First-principles data

According to DFT-PBE, monoclinic In5P2AsSb2 (Cm, no. 8) has a calculated bandgap energy of 0.00 eV.

According to DFT-PBE, tetragonal barium strontium zirconium oxide Ba2SrZr3O9 (P4/mmm, no. 123) (remark: without LO-TO splitting) has a highest-frequency Γ mode without LO–TO splitting of 740 cm-1.

According to rev-vdW-DF2, ZnC2S4 (P21/c) (-0.5% uniaxial strain along [001]) has a near-Fermi-level density of states (DOS, window half-width ≈ 0.4 eV) of 0.273 states/eV per atom, an elastic strain energy of 0.082 meV/atom and a uniaxial stress (tension positive) of -0.138 GPa.

According to PBE+D3(BJ), trigonal TaNBr (P3m1, no. 156) (under 1.5 GPa pressure) has a lattice parameter a of 3.242 angstrom, a lattice parameter c of 22.01 angstrom, a density ρ of 9.113 g/cc, an average nearest-neighbour interatomic distance of 2.266 angstrom, a d_min(N–first shell) of 1.712 angstrom and a longest N–neighbour distance in the first coordination sphere of 2.064 angstrom.